DFT results

r²SCAN predicts that Fe4PtNi [No. 65] has a density of states within about 0.2 eV of the Fermi level of 0.778 states/eV per atom, a spin polarisation near the Fermi level of -64.05 %, a shear modulus (Hill average) of 27.18 GPa, a Young's modulus (Hill average) of 77.74 GPa, a largest spin moment on one atom of 3.020 μB and a Poisson's ratio (Hill average) of 0.430.
optB86b-vdW predicts that TaNi2Si2 [No. 139] (on the lattice of HfNi2Si2) has a density of states within about 0.2 eV of the Fermi level of 0.471 states/eV per atom.
QSGW gives GaAlN2 [No. 115] (+1.6% biaxial strain in the (001) plane, other dimensions held) (remark: doubtful: the differences between the cells may be largely numerical noise or rounding) a calculated band gap of 4.68 eV.
GGA-PBEsol predicts that HfZrMoCu [No. 99] (remark: without LO-TO splitting) has a highest zone-center phonon frequency of 217 cm⁻¹.
GGA-PBEsol gives Ru2Ga3 [No. 139] (on the lattice of Ru2Al3) a resistivity from phonons at 300 K (in the basal plane) of 17.52 μΩ cm, a resistivity from phonons at 300 K (along c) of 39.63 μΩ cm, an electron-phonon coupling constant λ of 0.417 and an electrons' mean free path at 300 K of 7.140 nm.
r2SCAN+SOC predicts that ZrWTi2Si4 [No. 6] has a volume of 15.2 Å³ per atom.
r2SCAN+SOC gives TiRh2Al [No. 139] a formation energy of -1.08 eV per atom.
SevenNet-0 (machine-learned potential) predicts that Sr2ZnO3 [No. 71] has a volume of 15.0 Å³ per atom.